Crystal; Case; Functional; Remark; Result
amorphous phase of In-Ga-Zn-O with 1:1:4 cation stoichiometry; "O atom (bonded to 1 Ga and 3 Zn; 2.81 Å from the defect) at interstitial H (charge -1; as a hydroxyl; nearest metals Ga at 2.4 Å, Zn at 2.5 Å, Zn at 2.6 Å, Ga at 2.8 Å and Ga at 3.0 Å)"; HSE06 on r2SCAN geometries; "such values missed their lab check; a learned potential made the glass; it may ionize in a larger cell; metals trap two of the electrons, and in HSE06 such forms are almost never as stable as charge +1"; ¹⁷O QCC (C_Q) 2.44 MHz
amorphous phase of In-Ga-Zn-O with 1:2:1 cation stoichiometry; O atom (bonded to 1 In and 2 Ga at 1.85 to 2.11 Å), defect-free, quenched sample 2; r²SCAN; "such values missed their lab check; a learned potential made the glass"; "¹⁷O QCC (C_Q) 5.95 MHz; asymmetry η_Q of the quadrupole coupling tensor 0.41"